r2SCAN+rVV10 on rescaled PBEsol geometries predicts that the step along [011] on the (100) surface of Cu in Fm$\bar{3}$m, no. 225 (unreconstructed, one layer high, from the vicinal (5 -1 1) surface with terraces 6.3 Å wide) (remark: rough, as it depends on the slab's thickness; such dipoles came out smaller than the few measured ones) has a step-induced dipole moment μ per edge repeat (μ > 0 lowers the work function) of 0.029 D.

r2SCAN+rVV10 on rescaled PBEsol geometries gives the step along [010] on the (100) surface of Mo in Im$\bar{3}$m, no. 229 (unreconstructed, one layer high, from the vicinal (501) surface with terraces 7.8 Å wide) (remark: such dipoles came out smaller than the few measured ones) a step-induced dipole moment μ per edge repeat (μ > 0 lowers the work function) of 0.011 D.

DFT-PBEsol gives the A step (close-packed, with a square microfacet) on the N-ended (111) surface of TiN in Fm$\bar{3}$m, no. 225 (unreconstructed, one layer high, from the vicinal (113) surface with terraces 4.3 Å wide, second lowest-energy edge termination in PBEsol at midway chemical potentials, whose least coordinated atom is Ti with 3 neighbours, with 1.3 fewer N atoms per period than the crystal and its terraces would have) (remark: such dipoles came out smaller than the few measured ones) a step-induced dipole moment μ per edge repeat (μ > 0 lowers the work function) of 1.429 D.

r2SCAN+rVV10 on rescaled PBEsol geometries predicts that the step along [001] on the (110) surface of RuAl in Pm$\bar{3}$m, no. 221 (unreconstructed, one layer high, from the vicinal (210) surface with terraces 6.3 Å wide, lowest-energy edge termination in PBEsol at midway chemical potentials, whose least coordinated atom is Al with 8 neighbours, with 0.5 more Al atoms per period than the crystal and its terraces would have) (remark: such dipoles came out smaller than the few measured ones) has a step-induced dipole moment μ per edge repeat (μ > 0 lowers the work function) of 0.236 D.

r2SCAN+rVV10 on rescaled PBEsol geometries gives the step along [010] on the Al-ended (100) surface of NiAl in Pm$\bar{3}$m, no. 221 (unreconstructed, one layer high, from the vicinal (501) surface with terraces 14.3 Å wide, lowest-energy edge termination in PBEsol at midway chemical potentials, whose least coordinated atom is Al with 8 neighbours, with 0.5 fewer Al atoms per period than the crystal and its terraces would have) (remark: such dipoles came out smaller than the few measured ones) a step-induced dipole moment μ per edge repeat (μ > 0 lowers the work function) of -0.164 D.